Simulation summary

Cl₄K₂Sn [Cmmm]; r2SCAN+rVV10; nearest neighbours (Sn–Cl): 2.83 Å; nearest neighbours (K–Cl): 3.11 Å
Bi₂CaF₈ [I4/mmm]; r2SCAN; nearest neighbours (Bi–F): 2.37 Å; nearest neighbours (Ca–F): 2.37 Å
CuS₈Sn₄ [F4̄3m]; r2SCAN; nearest neighbours (Cu–S): 2.31 Å; nearest neighbours (Sn–S): 2.58 Å
Ba₂MgO₁₄Si₄V₂ [P1]; r2SCAN+U; nearest neighbours (Si–O): 1.59 Å; nearest neighbours (V–O): 1.80 Å; nearest neighbours (Mg–O): 1.95 Å; nearest neighbours (Ba–O): 2.71 Å